First-principles data

Na₂BeGeS₄ (space group I-4)
functional: PBEsol
max. Γ phonon freq. (computed cell): 548.9 1/cm
direction-averaged hole mass m_h (harmonic mean): 0.617 m0

Ba2SrIn2AsP3 (space group Cm)
functional: HSE06
max. Γ phonon freq. (computed cell): 304.4 1/cm
formation energy referenced to the C2/m phases of Ba₂SrIn₂As₄ and Ba₂SrIn₂P₄: 5.779 meV per atom

Y₂SeSTe (space group Imm2)
functional: HSE06
max. Γ phonon freq. (computed cell): 260.8 1/cm
formation energy referenced to the Immm phases of Y₂Se₂Te and Y₂S₂Te: 12.20 meV per atom

Al4CS4 (space group Cmc21)
functional: MACE-MPA-0+D3(BJ) (machine-learned potential)
max. Γ phonon freq. (computed cell): 725.1 1/cm

KRb2YI6 (space group R-3)
functional: PBEsol+D3(BJ)-ATM
remark: doubtful: it relaxed to a cell whose proportions differ from the given one's by over 8%
max. Γ phonon freq. (computed cell): 170.2 1/cm

Sr₂IrPtC₂ (space group Pmmm)
functional: MACE-MPA-0 (machine-learned potential)
max. Γ phonon freq. (computed cell): 967.1 1/cm

chalcopyrite LiInTe₂ (space group I-42d)
functional: PET-OMat-S (machine-learned potential)
max. Γ phonon freq. (computed cell): 293.2 1/cm

Mg2HgZnSe4 (space group Pmm2)
functional: r2SCAN
max. Γ phonon freq. (computed cell): 290.3 1/cm

Ti₄CoIrAl₄ (space group P-1)
functional: r2SCAN
remark: doubtful: the cells may be in different spin or electronic states, so their differences needn't come from the stated change
max. Γ phonon freq. (computed cell): 372.1 1/cm
formation energy referenced to the C2/m phases of Ti₂CoAl₂ and Ti₂IrAl₂: -26.44 meV per atom

Al₂CrN₃ (space group C2/m), on the lattice of Sc2CrN3
functional: r2SCAN
max. Γ phonon freq. (computed cell): 596.1 1/cm
largest local spin magnetic moment μ_spin: 2.751 μB

Cd₂ZnSe₃ (space group Cm)
functional: PET-OMAD-S (machine-learned potential)
max. Γ phonon freq. (computed cell): 217.1 1/cm

SrMgZn₂H₈ (space group Cmmm)
functional: PBEsol
max. Γ phonon freq. (computed cell): 1665 1/cm

ordered CuGa₀.₅Al₀.₅S₂ (space group I-4)
functional: r2SCAN
max. Γ phonon freq. (computed cell): 437.0 1/cm

ordered SrTe₀.₅S₀.₅ (space group P4/mmm)
functional: r2SCAN
max. Γ phonon freq. (computed cell): 169.7 1/cm
formation energy referenced to the Fm-3m phases of SrS and SrTe: 105.2 meV per atom

Ga₂Te₂Se (space group Cm)
functional: rVV10
max. Γ phonon freq. (computed cell): 237.0 1/cm

InGa₂P₃ (space group Cc)
functional: r2SCAN
max. Γ phonon freq. (computed cell): 379.8 1/cm

ordered Zn₀.₅Cd₀.₅S (space group Pmc2₁)
functional: r2SCAN
max. Γ phonon freq. (computed cell): 324.0 1/cm
formation energy referenced to the P63mc phases of CdS and ZnS: 11.55 meV per atom

ordered Si₀.₂₅Ge₀.₇₅ (space group I-42d)
functional: LDA
max. Γ phonon freq. (computed cell): 400.5 1/cm

ordered In₀.₅Ga₀.₂₅Al₀.₂₅P (space group Cm)
functional: MACE-MPA-0+D3(BJ) (machine-learned potential)
max. Γ phonon freq. (computed cell): 415.7 1/cm

NiAgBi2 (space group P-3m1)
functional: PET-OMat-S (machine-learned potential)
max. Γ phonon freq. (computed cell): 172.8 1/cm

ordered Sr₀.₇₅Ca₀.₂₅SbN (space group Cm)
functional: r2SCAN
max. Γ phonon freq. (computed cell): 650.7 1/cm
formation energy referenced to the P21/m phases of CaSbN and SrSbN: 9.307 meV per atom

SSe₂ (space group P4₁2₁2)
functional: r2SCAN
max. Γ phonon freq. (computed cell): 263.5 1/cm

ordered Si₀.₅Ge₀.₅O₂ (space group Cc)
functional: PBEsol
max. Γ phonon freq. (computed cell): 1083 1/cm
formation energy referenced to the Ama2 phases of GeO₂ and SiO₂: 12.44 meV per atom

MnTe (space group Cmc2₁)
functional: PBEsol
max. Γ phonon freq. (computed cell): 201.8 1/cm
largest local spin magnetic moment μ_spin: 4.125 μB
expt.: MnTe (NiAs type, P63/mmc): ordered moment = 5 μB (for Mn)